First-principles data

| formula | case | theory | shortest distance from the molecule's H to the surface's Ru [Å] | height of the precursor's Hf above the undisturbed layer's top heavy atom [Å] | net Bader charge of the adsorbed molecule [e] |
|---|---|---|---|---|---|
| bare Ru(0001) surface | tetraisopropoxohafnium adsorbed on a full inhibitor layer of butanethiol (bound by BuSH → C4H9S* + ½ H2; 5.7 per nm²), less one molecule per cell,, 1.57 nm² supercell | r2SCAN+rVV10 | 2.90 | 1.0 | -0.01 |